Simulation summary

Cu [Fm-3m], pair of substitutional Si and F atoms on the Cu sublattice, supercell with 108 lattice sites
functional: PBEsol on rescaled r2SCAN geometries
remark: not checked against measurements; only an order of magnitude, with no vibrational entropy
log₁₀ Keq for the pairing reaction X + Y ⇌ XY at 100 °C (dilute limit, concentrations normalized per host atom): 1.2
log₁₀ Keq for the pairing reaction X + Y ⇌ XY at 400 °C (dilute limit, concentrations normalized per host atom): 0.6